Computed values

[DFT (PBEsol)] rock-salt HfC (Fm-3m), -1% biaxial strain in the (001) plane: calculated E_gap = 0.00 eV
[DFT (PBEsol)] MgZnO2 (P3m1), at 16 GPa (remark: without LO-TO splitting): highest phonon wavenumber at q = 0 (without LO–TO splitting) = 592 cm^-1